Calculated properties

With r2SCAN, we obtain for the ordered HgTe$_{0.8}$S$_{0.2}$(10$\bar{1}$1) surface (R3m) a surface energy γ of 0.19 J/m^2.
Calculations on ZnTiN$_{2}$ (Pna2$_{1}$) with HSE06 yield a calculated smallest valence-to-conduction band separation at the same k-point of 3.97 eV.